Computed values

Formula, Space group, Case, Theory, Result
PtCuAg₄, #12, -, r2SCAN, formation enthalpy 0.04 eV atom⁻¹
Ta2PdS6, C2/m, "Fe substituting for Pd, 1 in 5", r2SCAN+rVV10, D(E) averaged from about 0.4 eV below to about 0.4 eV above EF 0.127 states/eV per atom; spin polarization P close to the Fermi level -17.92 %; total magnetic moment per cell 2.083 Bohr magnetons; max. atomic spin moment ms 2.276 Bohr magnetons
In₄NPAs₂, #111, "V_As⁰, 32 atoms/cell", r2SCAN+D3(BJ)-ATM, D(E) averaged from about 0.4 eV below to about 0.4 eV above EF 0.201 states/eV per atom
CoRhAs₂P₂, #7, -, MACE-MPA-0 (machine-learned potential), atomic volume 15.5 Å3/atom